Computed values

compound	symmetry	functional	remark	mixing energy relative to Ga4PAs2Sb and Al4PAs2Sb in the Cm structure [meV atom⁻¹]
Ga2Al2PAs2Sb	Cm	HSEsol	doubtful: it includes the strain energy of another functional's geometry	11.75